Computed values

β-Si3N4(0001) with 6.0 NH2 and 6.0 NH per nm², band of the scissor of NH2 bonded to Hf and Si (mixed with the scissor of NH2 bonded to Hf; 3 modes per cell) at the reacting site before the step N-HfCl(NH2)2* + NH3 → N-Hf(NH2)3* + HCl (earlier: HfCl4 binds at N-H and loses Cl as HCl, then NH3 replaces the grafted group's Cl with NH2, releasing HCl (twice)), 1.5 nm² cell by PBEsol (remark: not checked against measurements; rough, from few k-points) → IR intensity per cell summed over both in-plane directions 20 km/mol
bare Ru(0001), band of the C-H stretch of CH2 bonded to C and three Ru (the lower in wavenumber of 2 such; one mode per cell) at the reacting site before the step Et* + H* → C2H6 (earlier: C2H6 dissociates at a bond to H), 1.0 nm² cell by rev-vdW-DF2 (remark: not checked against measurements) → integrated IR absorption intensity per cell, polarised along the surface normal 3.8 km/mol